First-principles data

formula  case  theory  remark  result
a free-standing (110) film of 6 cation layers cut from tetragonal (P42/nmc) HfO2  indexed on a 3.6 × 3.6 × 5.2 Å cell, in-plane lattice relaxed, with areas as cut, bare, held to its symmetry  r2SCAN+rVV10  not checked against measurements; keeps its phase only while its symmetry is held; the k-mesh can miss a band edge  electron affinity from the bulk CBM, averaged over both surfaces 3.23 eV
slab model of the orthorhombic Pca21 Hf0.5Zr0.5O2 (010) surface (free-standing, 6 cation layers)  polar axis c, Hf and Zr in alternate planes, with 1 × (3 O replaced by 2 N) on each face per 27 Å² cell  r2SCAN+rVV10  not checked against measurements; the k-mesh can miss a band edge  electron affinity from the bulk band edge for the surface with the higher vacuum level 2.84 eV; bulk-referenced electron affinity (lower-vacuum-level side) 1.46 eV
a free-standing (001) film of 4 cation layers cut from polar orthorhombic (Pca21) ZrO2  polar axis c, 1×2 cell, with 1 × (O²⁻ added on the positive face and O²⁻ taken off on the negative face) per 53 Å² cell  r2SCAN+rVV10  not checked against measurements; it may have no barrier to the lower form; only metastable; the k-mesh can miss a band edge  E_vac − E_CBM(bulk) at the positive polar face 2.67 eV; electron affinity of the P− face measured from the bulk E_C 3.54 eV